{"compound": "CdHgSTe", "space_group": "R3m", "method": "TM", "remark": "doubtful: it includes the strain energy of another functional's geometry", "enthalpy of formation [eV atom⁻¹]": -0.25}
{"compound": "Ba₃Sn₂PbO₉", "space_group": "P3̄m1", "method": "PBEsol", "enthalpy of formation [eV atom⁻¹]": -2.12}
{"compound": "Nb2AsP", "space_group": "Pc", "method": "PBEsol", "enthalpy of formation [eV atom⁻¹]": -0.91}
{"compound": "ZrHf3CN3", "space_group": "Amm2", "method": "r2SCAN", "enthalpy of formation [eV atom⁻¹]": -1.75}
{"compound": "BaAuGe", "space_group": "P6₃/mmc", "method": "r2SCAN+rVV10", "remark": "doubtful: it includes the strain energy of another functional's geometry", "enthalpy of formation [eV atom⁻¹]": -0.73}
{"compound": "GaAl₂NP₂", "space_group": "Imm2", "method": "r2SCAN+D3(BJ)", "remark": "doubtful: it includes the strain energy of another functional's geometry", "enthalpy of formation [eV atom⁻¹]": -0.70}
{"compound": "In₂Ga₂S₃Se", "space_group": "P3m1", "method": "PBEsol+D3(BJ)", "enthalpy of formation [eV atom⁻¹]": -0.58}
{"compound": "Pb₂ZnSSe₂", "space_group": "Imm2", "method": "PBEsol", "enthalpy of formation [eV atom⁻¹]": -0.45}